DFT results

With DFT-HSE06, we obtain for TaTiMoRh in P4mm, tetragonal a softest optical mode frequency at q = 0 (negative if unstable) of 91.76 cm^-1. Calculations on Ga2AlP2As in P3m1 (+1.2% biaxial strain in the (0001) plane) with DFT-PBEsol yield a calculated band gap of 1.23 eV.